First-principles data

formula  functional  remark  migration barrier of the pair of substitutional Al and a vacancy on Ru sites (along [1-100]) [eV]  migration barrier of the pair of substitutional Al and a vacancy on Ru sites (along [11-2-2]) [eV]  migration barrier of the Al interstitial or interstitialcy (along [1-100]) [eV]  migration barrier of the Al interstitial or interstitialcy (along [11-2-2]) [eV]
Al diffusion along the symmetric tilt grain boundary of hcp Ru with boundary plane (11-23) and tilt axis [1-100]  DFT (r2SCAN)  this method missed its lab check  1.31  1.45  0.56  1.10